Calculated properties

Calculations on F3OP in P-3m1 (energy: 40.6) with Cantera yield a retention temperature of 124 K, a sublimation temperature at 1 bar of 213 K and an enthalpy of sublimation at 1 bar of 36.6 kJ/mol.